Simulation summary

rearranged clean β-Si3N4(0001) following N → 3 Cl substitution at 1.3 sites/nm², 1.50 nm^2 surface supercell | r2SCAN+rVV10 (remark: a rebuilt layer, which a real surface needn't reach; from a provisional projection) | mean Cl-Si ICOHP (added Cl bonded to 1 Si): -8.01 eV | mean Cl-Si bond order ICOBI (added Cl bonded to 1 Si): 0.91
aluminum nitride (AlN) in P6_3mc, No. 186, periodically ordered alloy containing 1 Mn_Al per 8 Al lattice sites, wurtzite, charge-neutral Al7MnN8 supercell, space group P3m1, (10-10)[-12-10] shear, other stress components relaxed | r2SCAN meta-GGA | true shear stress (at 1.4% shear strain): 1.08 GPa | true shear stress (at 3.5% shear strain): 2.88 GPa | true shear stress (at 7% shear strain): 6.32 GPa | true shear stress (at 10.5% shear strain): 9.51 GPa | true shear stress (at 14% shear strain): 12.2 GPa | true shear stress (at 17.5% shear strain): 14.0 GPa
Ta(CH3)3Cl2 + SiH3 → Ta(CH3)3Cl + SiH3Cl (abstraction, gas phase) | CCSD(T)//ωB97X-D3(BJ) (remark: the same calculation in ωB97M-V missed its lab check on transition metals' reaction enthalpies; strong spin-orbit coupling is left out) | reaction enthalpy at 298 K: -24.4 kJ/mol
gaseous SiCl(OSiH3), name: chloro(siloxo)silicon | B2GP-PLYP-D3(BJ)//ωB97X-D3(BJ) (remark: not checked against measurements) | vertical ionization energy: 9.77 eV | adiabatic ionization energy: 8.97 eV | vertical electron affinity: 0.30 eV | adiabatic electron affinity: 0.64 eV | anion vertical detachment energy: 0.96 eV